Computed values

| Compound | Space group | Functional | V/N [A^3/atom] |
|---|---|---|---|
| LiMnTe2 | I-42d | r2SCAN | 30.5 |
| CFe15Pd44 | P4/m | r2SCAN | 14.3 |